LDA+U run on RbMnBr3 (P63/mmc), spins ferromagnetic finished: largest single-site spin moment (m_max) = 4.550 μB [lab value: RbMnBr3 (CsNiCl3 type, P63/mmc): ordered moment = 3.6 μB (for Mn, extrapolated to 0 K, neutron diffraction)]